DFT results

crystal & case & functional & remark & gain of s electrons in the atom's sphere (relative to the same atom without the defect) \\
\hline
amorphous oxide with a metal composition of In:Ga:Zn = 2:1:2 & In atom (with a share of the trapped electrons; neighbours O at 2.09, 2.16 and 2.19 Å; nearest metal Zn at 2.71 Å; 2.82 Å from the defect) at an O vacancy holding one H (charge -1; as H on metal; the missing O was bonded to 1 Ga and 3 Zn; nearest metals Zn at 1.7 Å, Ga at 2.1 Å, Zn at 2.5 Å, Zn at 2.8 Å and In at 2.8 Å) & r²SCAN & a learned potential made the glass; it may ionize in a larger cell; metals trap two of the electrons, and in HSE06 such forms are almost never as stable as charge +1 & 0.18 \\
a-In-Zn-O (cation ratio In:Zn = 5:1) & In atom (with a share of the trapped electrons; neighbours O at 2.07, 2.15, 2.23 and 2.62 Å; H at 2.18 Å; nearest metal In at 2.97 Å; 1.72 Å from the defect) at an O vacancy holding one H (charge -1; as H on metal; the missing O was bonded to 4 In; nearest metals In at 1.7 Å, In at 2.4 Å, In at 2.4 Å, In at 2.8 Å and Zn at 3.4 Å) & r²SCAN & a learned potential made the glass; metals trap two of the electrons, and in HSE06 such forms are almost never as stable as charge +1 & 0.09 \\
amorphous oxide with a metal composition of In:Ga:Zn = 3:1:2 & In atom (with a share of the trapped electrons; neighbours O at 2.16, 2.23, 2.27, 2.28 and 2.36 Å; nearest metal In at 3.05 Å; 1.74 Å from the defect) at an O vacancy with one H 2.0 Å away (charge -1; as H on metal; the missing O was bonded to 3 In; the metals nearest to the vacant site are In at 1.7 Å, In at 1.7 Å, In at 2.2 Å, Ga at 3.6 Å and Ga at 3.6 Å) & r²SCAN & a learned potential made the glass; metals trap two of the electrons, and in HSE06 such forms are almost never as stable as charge +1 & 0.08 \\
amorphous oxide with a metal composition of In:Ga:Zn = 3:2:1 & Ga atom (with a share of the trapped electrons; neighbours O at 1.89, 1.91 and 1.91 Å; nearest metal In at 2.68 Å; 1.81 Å from the defect) at an O vacancy holding one H (charge -1; as H on metal; the missing O was bonded to 1 In, 2 Ga and 1 Zn; nearest metals Ga at 1.8 Å, In at 1.9 Å, Ga at 2.3 Å, Zn at 2.3 Å and Ga at 3.5 Å) & r²SCAN & a learned potential made the glass; metals trap two of the electrons, and in HSE06 such forms are almost never as stable as charge +1 & 0.08 \\
amorphous oxide with a metal composition of In:Ga:Zn = 1:4:1 & Ga atom (with a share of the trapped electrons; neighbours O at 1.91, 1.92 and 1.95 Å; nearest metal Zn at 2.41 Å; 1.73 Å from the defect) at an O vacancy holding one H (charge -1; as H on metal; the missing O was bonded to 2 Ga and 1 Zn; nearest metals Zn at 1.6 Å, Ga at 1.7 Å, Ga at 1.9 Å, Ga at 3.2 Å and Ga at 3.2 Å) & r²SCAN & a learned potential made the glass; metals trap two of the electrons, and in HSE06 such forms are almost never as stable as charge +1 & 0.16 \\
a-In-Ga-O (cation ratio In:Ga = 2:1) & In atom (with a share of the trapped electrons; neighbours O at 2.17, 2.20, 2.23 and 2.44 Å; nearest metal In at 2.83 Å; 1.68 Å from the defect) at an O vacancy (charge 0; the missing O was bonded to 2 In and 1 Ga; nearest metals In at 1.7 Å, In at 1.9 Å, Ga at 2.0 Å, In at 3.6 Å and In at 3.8 Å) & r²SCAN & a learned potential made the glass & 0.14 \\
a-Ga-Zn-O (cation ratio Ga:Zn = 2:1) & Ga atom (with a share of the trapped electrons; neighbours O at 1.89, 1.90 and 2.06 Å; nearest metal Ga at 2.43 Å; 1.8 Å from the defect) at an O vacancy (charge 0; the missing O was bonded to 3 Ga; nearest metals Ga at 1.3 Å, Ga at 1.8 Å, Ga at 2.9 Å, Zn at 3.4 Å and Ga at 3.5 Å) & r²SCAN & a learned potential made the glass; includes a lasting rearrangement of the glass & 0.12 \\
amorphous InGaZnO4 of low density (4.75 g/cm³) & Ga atom (with a share of the trapped electrons; neighbours O at 1.82, 1.86 and 1.91 Å; nearest metal In at 2.63 Å; 1.71 Å from the defect) at an O vacancy (charge 0; the missing O was bonded to 2 In and 1 Ga; nearest metals In at 1.5 Å, Ga at 1.7 Å, Zn at 2.5 Å, In at 2.7 Å and Ga at 3.0 Å) & r²SCAN & a learned potential made the glass; includes a lasting rearrangement of the glass & 0.07 \\
a-Ga-Zn-O (cation ratio Ga:Zn = 5:1) & Ga atom (with a share of the trapped electrons; neighbours O at 1.88, 1.95 and 1.97 Å; nearest metal Ga at 2.41 Å; 2.88 Å from the defect) at interstitial H (charge -1; as a hydroxyl; nearest metals Ga at 2.5 Å, Zn at 2.5 Å, Ga at 2.6 Å, Ga at 2.7 Å and Ga at 2.9 Å) & r²SCAN & a learned potential made the glass; metals trap two of the electrons & 0.14 \\
amorphous In-Ga oxide (In:Ga = 1:2) & Ga atom (with a share of the trapped electrons; neighbours O at 1.88, 1.96 and 2.00 Å; nearest metal In at 2.77 Å; 1.57 Å from the defect) at an O vacancy holding one H (charge -1; as H on metal; the missing O was bonded to 3 Ga; nearest metals Ga at 1.6 Å, In at 2.2 Å, Ga at 2.3 Å, Ga at 2.9 Å and Ga at 3.4 Å) & r²SCAN & a learned potential made the glass; metals trap two of the electrons, and in HSE06 such forms are almost never as stable as charge +1 & 0.12 \\
a-Ga-Zn-O (cation ratio Ga:Zn = 1:2) & Zn atom (with a share of the trapped electrons; neighbours O at 1.93, 1.98 and 1.99 Å; nearest metal Ga at 2.47 Å; 1.51 Å from the defect) at an O vacancy (charge 0; the missing O was bonded to 1 Ga and 2 Zn; nearest metals Ga at 1.5 Å, Zn at 1.5 Å, Zn at 2.1 Å, Ga at 3.2 Å and Zn at 3.4 Å) & r²SCAN & a learned potential made the glass & 0.05 \\
a-In-Ga-O (cation ratio In:Ga = 1:5) & Ga atom (with a share of the trapped electrons; neighbours O at 1.86, 1.91 and 1.96 Å; nearest metal Ga at 2.42 Å; 1.7 Å from the defect) at an O vacancy (charge 0; the missing O was bonded to 3 Ga; nearest metals Ga at 1.7 Å, Ga at 2.2 Å, Ga at 2.2 Å, Ga at 3.4 Å and Ga at 3.5 Å) & r²SCAN & a learned potential made the glass; includes a lasting rearrangement of the glass & 0.10 \\